Calculations on a freestanding (001)-oriented Hf0.5Zr0.5O2 thin film 6 cation layers thick, cut from the ferroelectric orthorhombic Pca2_1 phase (polar axis c, Hf and Zr in alternate planes, 1×2 cell, with 2 × (OH⁻ added on the positive face and H⁺ added on the negative face), doped with 2 N for O and 1 O vacancy per 53 Å² cell, dopants in the outermost cation layer at the polarization's positive face) with r2SCAN on r2SCAN+rVV10 geometries (remark: the same calculation in r2SCAN+rVV10 missed its lab check; includes a lasting rearrangement of the host; includes the doped film's leaving its phase with the dopants in the middle) yield a segregation energy relative to the middle of the film (negative if favorable) of -0.415 eV per N.